We ran DFT (r2SCAN) on Sn3Si3GeC3 in Cm (remark: doubtful: the cell and its end members may not have kept one structure) and found that its formation energy referenced to the Cm phases of Sn$_3$Si$_4$C$_3$ and Sn$_3$Ge$_4$C$_3$ is 32.55 meV per atom.